Computed values

With PBE+D3(BJ), we obtain for SnSSe (space group I212121) a formation energy of -0.35 eV/atom.
With PBE, we obtain for BiTaO4 (space group I41/a) a formation energy of -2.18 eV/atom.
With MACE-MPA-0 (machine-learned potential), we obtain for Th2MnN3 (space group C2/m) a formation energy of -1.42 eV/atom.
Calculations on TiRuO3 (space group R-3) with SevenNet-l3i5 (machine-learned potential) (remark: doubtful: it relaxed to a cell whose proportions differ from the given one's by over 8%) yield a formation energy of -1.88 eV/atom.
Calculations on ZrAs2 (space group Pnma) with MACE-MPA-0 (machine-learned potential) yield a formation energy of -0.82 eV/atom.
Calculations on cubic perovskite PbMoO3 with PBE yield a formation energy of -1.53 eV/atom.
With r²SCAN, we obtain for Sr2HfSnO6 (space group P4/mmm) (remark: doubtful: it includes the strain energy of another functional's geometry) a formation energy of -3.12 eV/atom.
With PBE, we obtain for Cd2SnO4 (space group Pbam) a formation energy of -1.32 eV/atom.
With PBE+D3(BJ), we obtain for Ga5Al3S8 (space group P3m1) a formation energy of -0.80 eV/atom.
With PBE+D3(BJ), we obtain for Ga2AlAs3 (space group Cm) (Cm-ordered, unlike-pair fraction 44%) (remark: doubtful: it includes the strain energy of another functional's geometry) a formation energy of -0.34 eV/atom.
Calculations on Ca2ZrHfO6 (space group P4mm) with PBE yield a formation energy of -3.26 eV/atom.
Calculations on HfZrS4 (space group P1) with r²SCAN+D3(BJ) yield a formation energy of -1.88 eV/atom.
With PBEsol, we obtain for BaS (space group P63/mmc) (initialized in the NiAs-type phase) a formation energy of -2.04 eV/atom. In the lab, BaS (Fm-3m) shows a formation enthalpy of -111.2 kcal/mol, or -2.411 eV/atom (291 K).
Calculations on fluorite-type CoSi2 (space group Fm-3m) with r²SCAN yield a formation energy of -0.40 eV/atom. Measurements on it find a formation enthalpy of -0.356 eV/atom (298 K).
Calculations on BaTlSiH (space group P3m1) with PBEsol yield a formation energy of -0.25 eV/atom.
With PBEsol, we obtain for Suzuki-type Li6MgBr8 (space group Fm-3m) a formation energy of -1.68 eV/atom.